the study of adsorption in BEEF-vdW (on RPBE's structures) run on cubic PtSbTe (100) in P213, slab: large finished: Bayesian error estimate σ for the adsorption energy of hydrogen (BEEF-vdW) = 0.08 eV, BEEF-vdW ensemble standard deviation of the CO adsorption energy = 0.13 eV, Bayesian error estimate (BEEF-vdW) for the difference in hydrogen and CO adsorption energies = 0.09 eV
the study of adsorption in BEEF-vdW (on RPBE's structures) run on orthorhombic nickel monophosphide (001) in Pbca, slab: large finished: Bayesian error estimate σ for the adsorption energy of hydrogen (BEEF-vdW) = 0.06 eV, Bayesian error estimate σ for the adsorption energy of sulfur (BEEF-vdW) = 0.10 eV, Bayesian error estimate (BEEF-vdW) for the difference in hydrogen and sulfur adsorption energies = 0.10 eV
the study of adsorption in BEEF-vdW (on RPBE's structures) run on tetragonal MgPd2In (114) in I4/mmm, slab: large finished: Bayesian error estimate σ for the adsorption energy of hydrogen (BEEF-vdW) = 0.09 eV, BEEF-vdW ensemble standard deviation of the CO adsorption energy = 0.12 eV, Bayesian error estimate (BEEF-vdW) for the difference in hydrogen and CO adsorption energies = 0.09 eV
the study of adsorption in BEEF-vdW (on RPBE's structures) run on cubic Pt2B (210) in Pa-3, slab: large finished: Bayesian error estimate σ for the adsorption energy of hydrogen (BEEF-vdW) = 0.09 eV, Bayesian error estimate σ for the adsorption energy of sulfur (BEEF-vdW) = 0.20 eV, Bayesian error estimate (BEEF-vdW) for the difference in hydrogen and sulfur adsorption energies = 0.18 eV
the study of adsorption in BEEF-vdW (on RPBE's structures) run on trigonal Pd3Au3Zn2Al4 (01-14) in P-3m1, slab: large finished: Bayesian error estimate σ for the adsorption energy of hydrogen (BEEF-vdW) = 0.07 eV, BEEF-vdW ensemble standard deviation of the CO adsorption energy = 0.14 eV, Bayesian error estimate (BEEF-vdW) for the difference in hydrogen and CO adsorption energies = 0.09 eV
the study of adsorption in BEEF-vdW (on RPBE's structures) run on orthorhombic Mg2Pd7CdB2 (010) in Cmmm, slab: large finished: Bayesian error estimate σ for the adsorption energy of hydrogen (BEEF-vdW) = 0.06 eV, BEEF-vdW ensemble standard deviation of the CO adsorption energy = 0.15 eV, Bayesian error estimate (BEEF-vdW) for the difference in hydrogen and CO adsorption energies = 0.12 eV
the study of adsorption in BEEF-vdW (on RPBE's structures) run on hexagonal Pt3Cu5 (0001) in P63/mmc, slab: large finished: Bayesian error estimate σ for the adsorption energy of hydrogen (BEEF-vdW) = 0.10 eV, BEEF-vdW ensemble standard deviation of the CO adsorption energy = 0.32 eV, Bayesian error estimate (BEEF-vdW) for the difference in hydrogen and CO adsorption energies = 0.27 eV
the study of adsorption in BEEF-vdW (on RPBE's structures) run on triclinic NiCo3Sn6Te6 (001) in P1 finished: Bayesian error estimate σ for the adsorption energy of hydrogen (BEEF-vdW) = 0.09 eV, Bayesian error estimate σ for the adsorption energy of oxygen (BEEF-vdW) = 0.35 eV, Bayesian error estimate (BEEF-vdW) for the difference in hydrogen and oxygen adsorption energies = 0.32 eV